Calculated properties

formula; space group; case; functional; remark; result
intermetallic V2CrRh5; Imm2; -; DFT-r2SCAN; doubtful; magnetic moment 0.35 Bohr magnetons per atom
intermetallic ZrRhGa; P6_3/mmc; -; DFT-r2SCAN; -; average volume per atom 16.5 Å3/atom
hcp Cu; -; -; GFN1-xTB (tight binding); -; lowest q = 0 optical phonon frequency ν_opt (minus sign if imaginary) 66.03 cm^-1
Tl2MnSnTe4; I-42m; +1% biaxial strain in the (001) plane; DFT-HSE06; -; magnetic moment 0.00 Bohr magnetons per atom